Computed values

Task: estimate the hybrid DFT (HSE06) result for Tl2HgO2 (I4/mmm).
Answer: calculated E$_g$^dir 1.03 eV

Q: What does PBEsol give for GaAs: the GaAs(110) surface with 1 O, 1 S and 2 H added, structure 5390f5?
A: The energy referenced to the starting point is -0.28 eV.